First-principles data

At the r²SCAN+rVV10 level, zinc-blende Zn$_{0.67}$Mg$_{0.33}$O doped with 8.33% Li on the cation sublattice and compensated by 4.17% vacancies on the O sublattice (σ = 0, single SQS configuration, Zn$_{28}$Mg$_{16}$Li$_{4}$O$_{46}$) (remark: not checked against measurements) shows an a lattice parameter of 4.549 Å.
According to r²SCAN molecular dynamics, the recoil ejection of HfF from the surface of non-crystalline HfO$_{2}$ bearing 6.7 OH nm⁻², then with F in place of OH at 0.8 nm⁻² (one trajectory at 0 K in a 1.19 nm² cell, HfF recoiling as a unit along the outward normal with 15.4 eV, with 6 Hf-O bonds to the surface and Hf 1.67 Å under the highest atom, departing fragment: kicked atoms with clinging ligands, less any broken away) (remark: may be off, as the trajectory didn't conserve energy well; a learned potential made the glass) has a sum of the atomic-sphere magnetic moments of the departing fragment at 13.3 fs of 0.00 μB, a sum of the atomic-sphere magnetic moments of the departing fragment at 28.3 fs of 0.00 μB, a sum of the atomic-sphere magnetic moments of the departing fragment at 44.8 fs of 0.00 μB, a sum of the atomic-sphere magnetic moments of the departing fragment at 64.3 fs of 0.00 μB, a sum of the atomic-sphere magnetic moments of the departing fragment at 82.3 fs of 0.00 μB and a sum of the atomic-sphere magnetic moments of the departing fragment at 107.8 fs of 0.00 μB.
At the DFT-r2SCAN level, a Zn atom (neighbours O at 1.93, 2.01 and 2.06 Å; H at 1.89 Å; nearest metal In at 2.79 Å; 1.77 Å from the defect) at an O vacancy holding one H (charge 0; as H on metal; the missing O was bonded to 3 In and 1 Zn; nearest metals Zn at 1.8 Å, In at 1.9 Å, In at 2.3 Å, In at 2.3 Å and Ga at 3.5 Å) in amorphous InGaZnO4 (remark: not checked against measurements; a learned potential made the glass; it may ionize in a larger cell; the isotropic part lacks core polarization; this form is never the stable one in HSE06) shows a Fermi contact term a$_{iso}$ for ⁶⁷Zn of 108 MHz, a ⁶⁷Zn hyperfine principal value (smallest in magnitude) of 101 MHz, a principal ⁶⁷Zn HFCC (middle in magnitude) of 104 MHz and a largest-magnitude ⁶⁷Zn A-tensor principal component of 118 MHz.
According to rev-vdW-DF2, the band of the umbrella of CH3 bonded to N (one mode per cell) at the reacting site after the step NMe2* → MeN=CH2* + H* (earlier: NMe2 is adsorbed alone) on pristine Mo(110) (1.1 nm² surface cell) (remark: not checked against measurements; the product may have lower forms) has an infrared intensity per cell for polarization perpendicular to the surface of 0.1 km/mol.